Computed values

compound & space group & case & theory & remark & result \\
\hline
CoCs3Cl5 & I4/mcm, tetragonal & selenium incorporated on the chlorine sublattice (Se_Cl) (next to 1 Co), substitution level 1/20 & r2SCAN+rVV10 & doubtful & calculated largest eigenvalue gap in the neighborhood of the Fermi level 0.874 eV \\
cuprite (cuprous oxide) & - & rhenium incorporated on the copper sublattice (Re_Cu), substitution level 1/16 & DFT-LDA & doubtful: it includes the strain energy of another functional's geometry & substitution energy E_sub 3.63 eV \\
tin sesquioxide (Sn2O3) & - & bismuth incorporated on the tin sublattice (Bi_Sn) (6-fold site) in a sheet, substitution level 1/12 & MS-PBEl & doubtful & E_vac − E_VBM 5.58 eV \\
YPdAl & Pnma & (001) surface, 3.8 Å film & HSE & - & calculated band gap E_g 0.00 eV \\
Cu4PdMn & F-43m, cubic & - & vdW-DF-cx & - & N(E) within ~0.4 eV of E_F 0.478 states/eV per atom; spin polarization near the Fermi level -19.73 %; maximum local spin moment 4.041 μ_B \\
SnAu2Mg4 & R-3m, rhombohedral & (10-11) face, 11.9 Å slab & r²SCAN & - & N(E) within ~0.2 eV of E_F 0.325 states/eV per atom \\
SnNbK2O6 & Fm-3m, cubic & gallium incorporated on the tin sublattice (Ga_Sn), substitution level 1/4 & GGA-PBEsol & - & substitution energy E_sub 1.77 eV \\
Zr2MoB6 & P6/mmm & - & HSE & - & N(E) within ~0.4 eV of E_F 0.282 states/eV per atom \\